First-principles data

With r2SCAN, we obtain for AgIn₅Zr₄ in P4/mmm, tetragonal a mean Bader charge (Zr) of 0.87 e, a mean Bader charge (Ag) of -0.31 e and a mean Bader charge (In) of -0.64 e. Calculations on Pt₃Rh in I4/mmm, tetragonal with r2SCAN yield a mean Bader charge (Rh) of 0.30 e and a mean Bader charge (Pt) of -0.10 e. With r2SCAN, we obtain for Ac₄AgLiO₈ in Cmmm, orthorhombic a mean Bader charge (Li) of 0.91 e, a mean Bader charge (Ag) of 1.00 e, a mean Bader charge (Ac) of 2.23 e and a mean Bader charge (O) of -1.36 e. Calculations on Y2AuAl6Si4 in R-3m with r2SCAN yield a mean Bader charge (Y) of 1.65 e, a mean Bader charge (Au) of -4.02 e, a mean Bader charge (Al) of 1.86 e and a mean Bader charge (Si) of -2.61 e. Calculations on K₃Se₃Sn in P2₁/c, monoclinic with r2SCAN+rVV10 yield a mean Bader charge (K) of 0.81 e, a mean Bader charge (Sn) of 0.93 e and a mean Bader charge (Se) of -1.12 e. With r2SCAN, we obtain for CaMg₄Sc in C2/m, monoclinic a mean Bader charge (Ca) of 1.17 e, a mean Bader charge (Sc) of 0.85 e and a mean Bader charge (Mg) of -0.51 e. With r2SCAN, we obtain for IrO₄Rh in Cmmm, orthorhombic a mean Bader charge (Rh) of 1.61 e, a mean Bader charge (Ir) of 1.97 e and a mean Bader charge (O) of -0.90 e. Calculations on NaPr2IrO6 in P21/c with r2SCAN yield a mean Bader charge (Na) of 0.86 e, a mean Bader charge (Pr) of 2.23 e, a mean Bader charge (Ir) of 1.99 e and a mean Bader charge (O) of -1.22 e. With r2SCAN, we obtain for As₃CuGe₂ in Imm2, orthorhombic a mean Bader charge (Cu) of 0.21 e, a mean Bader charge (Ge) of 0.47 e and a mean Bader charge (As) of -0.38 e. Calculations on Ag₃Mn₄O₁₂Zr in Im3̄, cubic with r2SCAN+U yield a mean Bader charge (Ag) of 0.97 e, a mean Bader charge (Mn) of 1.94 e, a mean Bader charge (Zr) of 2.65 e and a mean Bader charge (O) of -1.11 e. Calculations on AmPN3 in C2221 with r2SCAN yield a mean Bader charge (Am) of 2.13 e, a mean Bader charge (P) of 3.57 e and a mean Bader charge (N) of -1.90 e. With r2SCAN, we obtain for PdRh₂Sb in I4/mmm, tetragonal a mean Bader charge (Rh) of -0.24 e, a mean Bader charge (Pd) of -0.17 e and a mean Bader charge (Sb) of 0.65 e. Calculations on FeO₇SbYb₂ in Imma, orthorhombic with r2SCAN+U yield a mean Bader charge (Yb) of 2.17 e, a mean Bader charge (Fe) of 1.96 e, a mean Bader charge (Sb) of 3.08 e and a mean Bader charge (O) of -1.34 e. Calculations on CoGa₅Ru₄ in P4/mmm, tetragonal with r2SCAN yield a mean Bader charge (Co) of -0.24 e, a mean Bader charge (Ru) of -0.58 e and a mean Bader charge (Ga) of 0.51 e. With r2SCAN+rVV10, we obtain for Cs₂MgNp₂S₆ in C2/m, monoclinic a mean Bader charge (Cs) of 0.82 e, a mean Bader charge (Mg) of 1.71 e, a mean Bader charge (Np) of 2.06 e and a mean Bader charge (S) of -1.24 e. Calculations on HfNiP in Pnma, orthorhombic with r2SCAN yield a mean Bader charge (Hf) of 1.59 e, a mean Bader charge (Ni) of -0.25 e and a mean Bader charge (P) of -1.34 e. With r2SCAN+rVV10, we obtain for Br₂HY in R3m, rhombohedral a mean Bader charge (Y) of 2.01 e, a mean Bader charge (H) of -0.64 e and a mean Bader charge (Br) of -0.68 e. With r2SCAN+rVV10, we obtain for BiHgI₆Rb in P312, trigonal a mean Bader charge (Rb) of 0.83 e, a mean Bader charge (Bi) of 1.22 e, a mean Bader charge (Hg) of 0.57 e and a mean Bader charge (I) of -0.44 e. Calculations on Rb3In3SnO8 in R-3m with r2SCAN yield a mean Bader charge (Rb) of 0.85 e, a mean Bader charge (In) of 1.90 e, a mean Bader charge (Sn) of 2.45 e and a mean Bader charge (O) of -1.33 e. With r2SCAN+rVV10, we obtain for NaTl3Pa2S6 in C2/m a mean Bader charge (Na) of 0.86 e, a mean Bader charge (Tl) of 0.60 e, a mean Bader charge (Pa) of 2.19 e and a mean Bader charge (S) of -1.17 e. Calculations on Br₂Cd₂Cl₅Cs₃ in I4/mmm, tetragonal with r2SCAN+rVV10 yield a mean Bader charge (Cs) of 0.86 e, a mean Bader charge (Cd) of 1.20 e, a mean Bader charge (Br) of -0.71 e and a mean Bader charge (Cl) of -0.71 e. Calculations on B₂La₂N₂RhRu in P4̄m2, tetragonal with r2SCAN yield a mean Bader charge (La) of 1.77 e, a mean Bader charge (Ru) of -0.35 e, a mean Bader charge (Rh) of -0.53 e, a mean Bader charge (B) of 0.68 e and a mean Bader charge (N) of -2.01 e. Calculations on Hg₃Tm in P6₃/mmc, hexagonal with r2SCAN yield a mean Bader charge (Tm) of 1.67 e and a mean Bader charge (Hg) of -0.56 e. Calculations on AgCa₂In₅ in Cmcm, orthorhombic with r2SCAN yield a mean Bader charge (Ca) of 1.39 e, a mean Bader charge (Ag) of -0.89 e and a mean Bader charge (In) of -0.38 e. Calculations on As₂NiRuSr in I4̄m2, tetragonal with r2SCAN yield a mean Bader charge (Sr) of 1.42 e, a mean Bader charge (Ni) of 0.06 e, a mean Bader charge (Ru) of -0.19 e and a mean Bader charge (As) of -0.65 e. Calculations on BaSe₄SiSn in P2₁/m, monoclinic with r2SCAN+rVV10 yield a mean Bader charge (Ba) of 1.48 e, a mean Bader charge (Sn) of 1.01 e, a mean Bader charge (Si) of 2.28 e and a mean Bader charge (Se) of -1.19 e. Calculations on Fe₃GaZr₂ in P6₃/mmc, hexagonal with r2SCAN yield a mean Bader charge (Zr) of 1.28 e, a mean Bader charge (Fe) of -0.60 e and a mean Bader charge (Ga) of -0.76 e. With r2SCAN, we obtain for Y2AuGa8 in P4/mmm a mean Bader charge (Y) of 1.50 e, a mean Bader charge (Au) of -1.17 e and a mean Bader charge (Ga) of -0.23 e. With r2SCAN+rVV10, we obtain for CsCuTe in C2/m, monoclinic a mean Bader charge (Cs) of 0.75 e, a mean Bader charge (Cu) of 0.10 e and a mean Bader charge (Te) of -0.85 e. Calculations on Sr4Ga2Bi5 in P2/m with r2SCAN+rVV10 yield a mean Bader charge (Sr) of 1.39 e, a mean Bader charge (Ga) of -0.47 e and a mean Bader charge (Bi) of -0.92 e. Calculations on GeRu₃Y₂ in R3̄m, rhombohedral with r2SCAN yield a mean Bader charge (Y) of 1.57 e, a mean Bader charge (Ru) of -0.88 e and a mean Bader charge (Ge) of -0.50 e. With r2SCAN, we obtain for Bi₂Pd₉Pt in P4/mmm, tetragonal a mean Bader charge (Pd) of -0.12 e, a mean Bader charge (Pt) of -0.28 e and a mean Bader charge (Bi) of 0.70 e.